DFT results

Crystal  Symmetry  Case  Method  Result
gallium antimonide (GaSb)  -  uniaxial strain ε = -1.6% along [001]  PBE+D3  strain energy 1.184 meV per atom; tension-positive uniaxial stress -0.821 GPa
MgScGaSnN4  Pm  +2.4% biaxial strain in the (100) plane  PBEsol  strain energy 10.75 meV per atom; direction-averaged in-plane stress σip (positive for tension) 5.150 GPa
nickel vanadium arsenide NiVAs2  Pmn2_1, orthorhombic  uniaxial strain ε = -0.8% along [100]  CHGNet 0.3.0 (machine-learned potential)  strain energy 0.102 meV per atom; tension-positive uniaxial stress -0.165 GPa
MoSeTe  -  isolated sheet, in-plane strain: +2.4%, biaxial  LDA  strain energy 14.82 meV per atom; mean in-plane stress (σxx + σyy)/2 (negative in compression) 2.838 N/m
copper gallium aluminum selenide Cu2GaAlSe4  I-4, tetragonal  uniaxial strain ε = +1.5% along [100]  PET-OMAD-S (machine-learned potential)  strain energy 0.674 meV per atom; tension-positive uniaxial stress 0.696 GPa
zirconium tin sulfide ZrSnS4  -  isolated sheet, uniaxial ΔL/L0 = +2.4% along the in-plane direction orthogonal to a shortest lattice vector  PBEsol  strain energy 3.358 meV per atom; uniaxial stress (tension positive) 1.292 N/m
gallium arsenide (GaAs)  -  -2% equibiaxial strain in (110)  PBEsol  strain energy 9.217 meV per atom; direction-averaged in-plane stress σip (positive for tension) -3.158 GPa
Ge2InGaTe5  P3m1  +2% biaxial strain in the (0001) plane  rev-vdW-DF2  strain energy 4.885 meV per atom; direction-averaged in-plane stress σip (positive for tension) 1.261 GPa
intermetallic ZrNb5  P2/m, monoclinic  uniaxial strain ε = -0.75% along [010]  MACE-MPA-0 (machine-learned potential)  strain energy 0.167 meV per atom; tension-positive uniaxial stress -0.376 GPa
Se7TeW4  Pm, monoclinic  +1.6% equibiaxial strain in (001)  GFN1-xTB (tight binding)  strain energy 5.573 meV per atom; direction-averaged in-plane stress σip (positive for tension) 2.866 GPa
tantalum nickel silicide Ta3NiSi4  Pm, monoclinic  -1.5% equibiaxial strain in (001)  PBEsol  strain energy 4.011 meV per atom; direction-averaged in-plane stress σip (positive for tension) -2.955 GPa
CdZnO2  P3m1  +0.75% biaxial strain in the (0001) plane  PBEsol  strain energy 0.555 meV per atom; direction-averaged in-plane stress σip (positive for tension) 0.986 GPa